First-principles data

HfNi4As2 [P42/mnm], (001) surface, 7.5 Å film
functional: DFT (PBE)
WF: 4.6 eV

B20 CoGe [#198], (001) face, 11.6 Å slab
functional: DFT-LDA
WF: 4.5 eV

Hf [P6/mmm], (0001) surface, 16.2 Å film
functional: DFT-LDA
WF: 3.5 eV
experiment: Hf (hcp, P63/mmc): work function 3.9 eV (photoemission)

MoAlSi [#153], (0001) face, 11.0 Å slab
functional: DFT (PBEsol)
WF: 4.2 eV